Calculated properties

compound; space group; case; theory; remark; result
tetragonal SnGe; I-4m2; uniaxially strained by +3.6% along [110], zero transverse strain; PET-OMAD-S (machine-learned potential); -; "ΔE vs. the undeformed cell 8.315 meV per atom; uniaxial stress (tension positive) 3.247 GPa"
monoclinic Pb6OTe5; C2/m; (001) plane strained biaxially by +2.4%; PBE; -; "ΔE vs. the undeformed cell 4.211 meV per atom; avg. in-plane stress (+ = tension) 0.785 GPa"
rhombohedral Pb4SeTe3; R-3m; uniaxial strain ε = +3% along [11-20]; rev-vdW-DF2; -; "ΔE vs. the undeformed cell 4.306 meV per atom; uniaxial stress (tension positive) 1.345 GPa"
cubic Ni3CoSi8; Pm-3m; (001) plane strained biaxially by -0.5%; GFN1-xTB (tight binding); -; "ΔE vs. the undeformed cell 0.132 meV per atom; avg. in-plane stress (+ = tension) -0.320 GPa"
ringwoodite (Mg2SiO4); -; uniaxial strain ε = -0.8% along [110]; PBEsol; -; "ΔE vs. the undeformed cell 0.635 meV per atom; uniaxial stress (tension positive) -2.462 GPa"
rhombohedral TiBaO3; -; (0001) plane strained biaxially by +3%; PBEsol; doubtful; ΔE vs. the undeformed cell 20.36 meV per atom
VFe2Co; P4/mmm; -0.75% uniaxial strain along [100]; MACE-MPA-0 (machine-learned potential); -; "ΔE vs. the undeformed cell 0.251 meV per atom; uniaxial stress (tension positive) -0.898 GPa"
monoclinic Nb2AsP; Pc; (001) plane strained biaxially by +1.5%; PBEsol; -; "ΔE vs. the undeformed cell 7.125 meV per atom; avg. in-plane stress (+ = tension) 4.925 GPa"
orthorhombic PdPtSi2; Pmn2_1; (010) plane strained biaxially by -1%; PET-OMAD-S (machine-learned potential); -; "ΔE vs. the undeformed cell 1.927 meV per atom; avg. in-plane stress (+ = tension) -2.306 GPa"
hexagonal AlTa3C2; P6_3/mmc; +2% (0001) biaxial strain, out-of-plane dimension fixed; PET-OMAD-S (machine-learned potential); -; "ΔE vs. the undeformed cell 14.17 meV per atom; avg. in-plane stress (+ = tension) 8.242 GPa"
Sc4AlN5; R-3m; -0.5% uniaxial strain along [11-20]; PBE; -; "ΔE vs. the undeformed cell 0.335 meV per atom; uniaxial stress (tension positive) -1.813 GPa"
rh-In2O3; -; +1.5% [1-100]/[0001] shear strain; PET-MAD-S 1.6 (machine-learned potential); -; "ΔE vs. the undeformed cell 0.591 meV per atom; shear stress 0.999 GPa"
monoclinic Ga2Al2As3Bi; Pm; (001) plane strained biaxially by +3%; GFN1-xTB (tight binding); -; "ΔE vs. the undeformed cell 12.18 meV per atom; avg. in-plane stress (+ = tension) 2.337 GPa"
tetragonal Co7Mn; P4/mmm; (001) plane strained biaxially by +2%; MEAM (force field); -; "ΔE vs. the undeformed cell 3.001 meV per atom; avg. in-plane stress (+ = tension) 2.314 GPa"
tetragonal Ga2CdGeN4; I-4; (001) plane strained biaxially by +0.75%; SevenNet-l3i5 (machine-learned potential); -; "ΔE vs. the undeformed cell 0.872 meV per atom; avg. in-plane stress (+ = tension) 1.458 GPa"
high quartz (SiO2); -; +1.5% (0001) biaxial strain, out-of-plane dimension fixed; PET-OMat-S (machine-learned potential); -; "ΔE vs. the undeformed cell 5.433 meV per atom; avg. in-plane stress (+ = tension) 4.073 GPa"